compound	space group	system	functional	remark	result
tetragonal BaAu2AlSn	P4/nmm	neutral point defect Sn_Au (4-fold site), 30-atom cell	vdW-DF2	-	density of states within about 0.4 eV of the Fermi level 0.463 states/eV per atom
tetragonal Ti2Pt2GaSb	I-42d	-	PET-OMat-S+D3(BJ) (machine-learned potential)	-	lowest optical phonon at the zone centre (negative if imaginary) 90.92 cm⁻¹
hexagonal Ru2CoCu	P-6m2	-	r²SCAN	-	volume 13 Å³/atom
CdZn7S6Te2	P3m1	neutral S vacancy (site 3 of 6), 48-atom cell, from the pure elements	r²SCAN	-	formation energy 3.9 eV
tetragonal CaNiCN(100)	P4/nmm	8.6 Å film	HSE	-	density of states within about 0.2 eV of the Fermi level 0.300 states/eV per atom
monoclinic ordered Cd0.5Zn0.5S(010)	Cm	7.9 Å film	r²SCAN	-	ionization energy 6.3 eV
monoclinic K2CaBr4(100)	C2/m	12.2 Å film	GAM	doubtful: it includes the strain energy of another functional's geometry	surface energy 0.2 J/m2
cubic PtSbAs(001)	P2_13	15.6 Å film	PET-MAD-S 1.6 (machine-learned potential)	-	surface energy 1.0 J/m2
CaBi	-	(10-10) film, about 13 Å thick, with Mg for the outermost Ca	rev-vdW-DF2	-	work function 4.4 eV
tetragonal Ca8Y	I4/mmm	-	SevenNet-0 (machine-learned potential)	-	formation energy 0.0 eV/atom
Ru2Co3NiAl6	Pmmm	neutral Al-on-Co antisite (site 1 of 2), 24-atom cell	GGA-PBEsol	-	density of states within about 0.4 eV of the Fermi level 0.430 states/eV per atom; spin polarisation near the Fermi level -0.06 %; net spin moment of the cell 0.267 μB; largest spin moment on one atom 0.132 μB
tetragonal Ti3MoNi2	P4/mmm	-	HSE	-	density of states within about 0.4 eV of the Fermi level 0.741 states/eV per atom